Computed values

We ran DFT-r2SCAN on FeCo2GaN in P4/mmm and found that its absorption cross section per particle volume (C_abs/V) for a small sphere immersed in water, 400 to 700 nm is 14 μm²/μm³ and its absorption cross section per particle volume (C_abs/V) for a small sphere immersed in water, 700 to 1350 nm is 4.5 μm²/μm³.
When Ag4Ba3Bi4 in Immm, No. 71 is calculated with r2SCAN+rVV10, the absorption cross section per particle volume (C_abs/V) for a small sphere immersed in water, 400 to 700 nm is 12 μm²/μm³ and the absorption cross section per particle volume (C_abs/V) for a small sphere immersed in water, 700 to 1350 nm is 3.7 μm²/μm³.
When AgPd12Sn3 in P4/mmm, No. 123 is calculated with DFT-r2SCAN, the absorption cross section per particle volume (C_abs/V) for a small sphere immersed in water, 400 to 700 nm is 16 μm²/μm³ and the absorption cross section per particle volume (C_abs/V) for a small sphere immersed in water, 700 to 1350 nm is 3.5 μm²/μm³.
When Co3Cu2Ga8 in Cmmm, No. 65 is calculated with DFT-r2SCAN, the absorption cross section per particle volume (C_abs/V) for a small sphere immersed in water, 400 to 700 nm is 13 μm²/μm³ and the absorption cross section per particle volume (C_abs/V) for a small sphere immersed in water, 700 to 1350 nm is 6.0 μm²/μm³.
We ran DFT-r2SCAN on Pd6Cu5Sn in Cmmm and found that its absorption cross section per particle volume (C_abs/V) for a small sphere immersed in water, 400 to 700 nm is 21 μm²/μm³ and its absorption cross section per particle volume (C_abs/V) for a small sphere immersed in water, 700 to 1350 nm is 4.6 μm²/μm³.
We ran DFT-r2SCAN on MnPd4Pt in Cmmm, No. 65 and found that its absorption cross section per particle volume (C_abs/V) for a small sphere immersed in water, 400 to 700 nm is 14 μm²/μm³ and its absorption cross section per particle volume (C_abs/V) for a small sphere immersed in water, 700 to 1350 nm is 3.6 μm²/μm³.
We ran DFT-r2SCAN on CGaSc2V in P4/mmm, No. 123 and found that its absorption cross section per particle volume (C_abs/V) for a small sphere immersed in water, 400 to 700 nm is 12 μm²/μm³ and its absorption cross section per particle volume (C_abs/V) for a small sphere immersed in water, 700 to 1350 nm is 3.8 μm²/μm³.
We ran DFT-r2SCAN on As2HfPd7 in I4/mmm, No. 139 and found that its absorption cross section per particle volume (C_abs/V) for a small sphere immersed in water, 400 to 700 nm is 14 μm²/μm³ and its absorption cross section per particle volume (C_abs/V) for a small sphere immersed in water, 700 to 1350 nm is 4.6 μm²/μm³.
When Ce3Ni2Sn7 in Cmmm is calculated with DFT-r2SCAN, the absorption cross section per particle volume (C_abs/V) for a small sphere immersed in water, 400 to 700 nm is 14 μm²/μm³ and the absorption cross section per particle volume (C_abs/V) for a small sphere immersed in water, 700 to 1350 nm is 4.7 μm²/μm³.
We ran DFT-r2SCAN on Ag4Ca3Pd2 in C2/m, No. 12 and found that its absorption cross section per particle volume (C_abs/V) for a small sphere immersed in water, 400 to 700 nm is 34 μm²/μm³ and its absorption cross section per particle volume (C_abs/V) for a small sphere immersed in water, 700 to 1350 nm is 5.1 μm²/μm³.
We ran DFT-r2SCAN on Zr2RuPt5 in Pbam and found that its absorption cross section per particle volume (C_abs/V) for a small sphere immersed in water, 400 to 700 nm is 7.1 μm²/μm³ and its absorption cross section per particle volume (C_abs/V) for a small sphere immersed in water, 700 to 1350 nm is 4.0 μm²/μm³.
When GeNi2Sc in Cmcm, No. 63 is calculated with DFT-r2SCAN, the absorption cross section per particle volume (C_abs/V) for a small sphere immersed in water, 400 to 700 nm is 14 μm²/μm³ and the absorption cross section per particle volume (C_abs/V) for a small sphere immersed in water, 700 to 1350 nm is 4.9 μm²/μm³.